DFT results

SrBi2O4 [C2/m], Zr substituting for Bi (site 2 of 2), 1 in 8 / rVV10 (remark: doubtful: differences from other cells or methods may come from unequal k-meshes, smearings or other settings) / highest spin magnetic moment among all atomic sites: 0.114 μB
jacobsite (MnFe2O4), substitutional ruthenium on the iron site, 1 in 8 / r²SCAN (remark: doubtful) / substitution energy E_sub: 1.15 eV
MnGa3 [P42/mnm], (100) surface, 6.2 Å film / GGA-PBEsol (remark: doubtful) / electron work function: 4.12 eV
Mn3Fe4Co2Ni [Pmmm], (110) face, 6.0 Å film / GGA-PBEsol (remark: doubtful) / electronic DOS in a window of about ±0.2 eV centered on the Fermi energy: 1.235 states/eV per atom / DOS spin polarization near E_F: -12.19 % / highest spin magnetic moment among all atomic sites: 2.700 μB
LaRhSb2 [P4/nmm] / HSEsol / computed bandgap energy: 0.00 eV
HgZn2SSe2 [Pm], neutral mercury-on-sulfur antisite defect (next to 3 Hg and 1 Zn), 24-atom cell / r²SCAN / average outward relaxation of the first-neighbor shell around the defect: -0.023 Å / largest host-atom relaxation distance: 0.940 Å
FePdNi4 [C2/m], (110) face, 6.4 Å film / HSE (remark: doubtful: it includes the strain energy of another functional's geometry) / E_surf: 1.79 J/m²
La3LuNi4Sn2 [Amm2] / r²SCAN / cell volume per atom: 21.5 Å^3/atom
CoPd4Ni3 [P3m1] / GGA-PBEsol (remark: without LO-TO splitting) / top zone-centre optical mode: 293 cm-1
ScMn6Ge6 [P6/mmm], substitutional antimony on the germanium site (site 3 of 3), 1 in 18 / GGA-PBEsol / electronic DOS in a window of about ±0.4 eV centered on the Fermi energy: 0.572 states/eV per atom / DOS spin polarization near E_F: 7.54 % / total spin moment per cell: 33.23 μB / highest spin magnetic moment among all atomic sites: 1.995 μB
BaMg2Ag4 [I4/mmm], substitutional calcium on the magnesium site, 1 in 8 / r²SCAN / lattice parameter a: 7.383 Å / unit-cell parameter c: 5.907 Å / average distance from the dopant site to its 10 nearest neighbors: 3.153 Å / change in cell volume per atom: 2.695 %
thortveitite (Sc2Si2O7), substitutional lutetium on the scandium site, 1 in 6 / GGA-PBEsol / substitution energy E_sub: -0.14 eV
Mg2Cd2S3Se [P3m1], substitutional indium on the cadmium site (next to 1 S and 3 Se), 1 in 8 / HSE / computed widest band gap in the vicinity of the Fermi level: 1.750 eV / computed electronic gap between occupied and empty levels: 0.000 eV
BaRhPt2Ga4 [R-3m], neutral vacancy on the rhodium sublattice, 32-atom cell / HSE / electronic DOS in a window of about ±0.4 eV centered on the Fermi energy: 0.325 states/eV per atom
wolframite-type FeMoO4, (001) face, 7.3 Å film / r²SCAN / conduction band minimum below the vacuum level: 5.54 eV
Fe8In [C2/m] / GGA-PBEsol / cell volume per atom: 12.0 Å^3/atom
BaPdTe [P6_3/mmc] / r²SCAN / lattice parameter a: 4.726 Å / unit-cell parameter c: 9.123 Å
Y6GeTe3Se2 [C2/m] / HSE12s / computed bandgap energy: 0.00 eV
Hf2CoAu [P2_1/m], (100) face, 10.0 Å film / LDA / electronic DOS in a window of about ±0.2 eV centered on the Fermi energy: 0.903 states/eV per atom
Co4CuGa5 [P4/mmm], (110) face, 4.0 Å film / HSE (remark: doubtful: the run may have ended in a false, metastable or unconverged electronic or spin state) / electron work function: 4.46 eV
YSc3Al2N6 [C2/m], neutral Y-on-Sc antisite (site 2 of 2), 36-atom cell, from the pure elements / SevenNet-l3i5 (machine-learned potential) / energy of formation: 0.69 eV
CdIn2SnP4 [I-42m] / TASK / m_h* (harmonic average over directions): 0.241 m0
VCrFeSi [F-43m] / MS-B86bl / electronic DOS in a window of about ±0.4 eV centered on the Fermi energy: 0.589 states/eV per atom / DOS spin polarization near E_F: -83.25 % / highest spin magnetic moment among all atomic sites: 0.975 μB
Mg3Y3PdGa2 [P31m] / optB88-vdW / electronic DOS in a window of about ±0.4 eV centered on the Fermi energy: 0.719 states/eV per atom